r2SCAN+rVV10 gives the intermetallic Ni6AuCu2Sn3 (10-10) surface (P-3m1) (10.9 Å thick film) (remark: doubtful: it includes the strain energy of another functional's geometry) a specific surface energy of 1.75 J/m2.
PW91 predicts that the ordered Hf0.5Zr0.5O2 (100) surface (P21) (10.1 Å thick film) (remark: doubtful: it includes the strain energy of another functional's geometry) has a specific surface energy of 1.74 J/m2.